Within r2SCAN with HSE06's shift, amorphous Si–Te–Se (30 at.% Si, 50 at.% Te and 20 at.% Se) (remark: a learned potential made the glass) is found to have a refractive index at 1550 nm of 2.760.

amorphous Sb20Ag15As15Se50 was studied in r2SCAN with HSE06's shift (remark: a learned potential made the glass), where its refractive index at 1550 nm equals 3.480.

Within r2SCAN with HSE06's shift, amorphous Ge0.25Te0.29Se0.46 (remark: a learned potential made the glass) is found to have a refractive index at 1550 nm of 3.009.

Within r2SCAN with HSE06's shift, amorphous Ge0.09Se0.41S0.5 (remark: a learned potential made the glass) is found to have a refractive index at 1550 nm of 2.273.

amorphous Ge0.35Sb0.09Te0.25Se0.31 was studied in r2SCAN with HSE06's shift (remark: a learned potential made the glass), where its refractive index at 1550 nm equals 4.000.

Within r2SCAN with HSE06's shift, amorphous Sb41Se50Te9 (remark: a learned potential made the glass) is found to have a refractive index at 1550 nm of 3.628.

amorphous Ag0.15Ge0.15Sb0.2Se0.5 was studied in r2SCAN with HSE06's shift (remark: a learned potential made the glass), where its refractive index at 1550 nm equals 3.603.

Within r2SCAN with HSE06's shift, amorphous Si12Te88 (remark: a learned potential made the glass) is found to have a refractive index at 1550 nm of 4.280.

Within r2SCAN with HSE06's shift, amorphous Ga0.11Ge0.25Si0.05Se0.59 (remark: a learned potential made the glass) is found to have a refractive index at 1550 nm of 2.729.

Within r2SCAN with HSE06's shift, amorphous Ge0.11Se0.6S0.29 (remark: a learned potential made the glass) is found to have a refractive index at 1550 nm of 2.360.

Within r2SCAN with HSE06's shift, amorphous Ag0.07Ge0.26Te0.22Se0.45 (remark: a learned potential made the glass) is found to have a refractive index at 1550 nm of 3.273.

amorphous Ge0.27As0.15Te0.28S0.3 was studied in r2SCAN with HSE06's shift (remark: a learned potential made the glass), where its refractive index at 1550 nm equals 3.310.

Within r2SCAN with HSE06's shift, amorphous Ag0.15Sb0.35Se0.5 (remark: a learned potential made the glass) is found to have a refractive index at 1550 nm of 3.794.

Within r2SCAN with HSE06's shift, amorphous Ge0.14Si0.36S0.5 (remark: a learned potential made the glass) is found to have a refractive index at 1550 nm of 2.405.

Within r2SCAN with HSE06's shift, amorphous Ge0.18As0.26Se0.56 (remark: a learned potential made the glass) is found to have a refractive index at 1550 nm of 2.832.

Within r2SCAN with HSE06's shift, amorphous Ge42Sb26Te32 (remark: a learned potential made the glass) is found to have a refractive index at 1550 nm of 5.361.

Within r2SCAN with HSE06's shift, amorphous Ge0.25Te0.2Se0.55 (remark: a learned potential made the glass) is found to have a refractive index at 1550 nm of 2.705.

Within r2SCAN with HSE06's shift, amorphous Ge0.2Si0.05Te0.3S0.45 (remark: a learned potential made the glass) is found to have a refractive index at 1550 nm of 2.685.

Within r2SCAN with HSE06's shift, amorphous Si37As6Se57 (remark: a learned potential made the glass) is found to have a refractive index at 1550 nm of 2.254.

amorphous As0.15Te0.59Se0.26 was studied in r2SCAN with HSE06's shift (remark: a learned potential made the glass), where its refractive index at 1550 nm equals 4.296.

amorphous Ge50Si10Se40 was studied in r2SCAN with HSE06's shift (remark: a learned potential made the glass), where its refractive index at 1550 nm equals 3.889.

Within r2SCAN with HSE06's shift, amorphous Ge–Te–S (20 at.% Ge, 50 at.% Te and 30 at.% S) (remark: a learned potential made the glass) is found to have a refractive index at 1550 nm of 3.477.

Within r2SCAN with HSE06's shift, amorphous Ge–Te–S (10 at.% Ge, 40 at.% Te and 50 at.% S) (remark: a learned potential made the glass) is found to have a refractive index at 1550 nm of 3.598.

amorphous Ge0.06Sb0.32Te0.12S0.5 was studied in r2SCAN with HSE06's shift (remark: a learned potential made the glass), where its refractive index at 1550 nm equals 2.957.

Within r2SCAN with HSE06's shift, amorphous Ge0.26Se0.52S0.22 (remark: a learned potential made the glass) is found to have a refractive index at 1550 nm of 2.291.

amorphous As0.05Sb0.35Se0.6 was studied in r2SCAN with HSE06's shift (remark: a learned potential made the glass), where its refractive index at 1550 nm equals 3.215.

Within r2SCAN with HSE06's shift, amorphous Si0.22Te0.5S0.28 (remark: a learned potential made the glass) is found to have a refractive index at 1550 nm of 2.951.

Within r2SCAN with HSE06's shift, amorphous Ge0.11As0.29Te0.25Se0.35 (remark: a learned potential made the glass) is found to have a refractive index at 1550 nm of 3.242.

amorphous Sb32Ge30Sn8S30 was studied in r2SCAN with HSE06's shift (remark: a learned potential made the glass), where its refractive index at 1550 nm equals 4.834.

Within r2SCAN with HSE06's shift, amorphous Si0.08As0.27Se0.65 (remark: a learned potential made the glass) is found to have a refractive index at 1550 nm of 2.618.

amorphous Sb25Ge11Se35Te29 was studied in r2SCAN with HSE06's shift (remark: a learned potential made the glass), where its refractive index at 1550 nm equals 3.503.

Within r2SCAN with HSE06's shift, amorphous As0.18Te0.33Se0.49 (remark: a learned potential made the glass) is found to have a refractive index at 1550 nm of 3.490.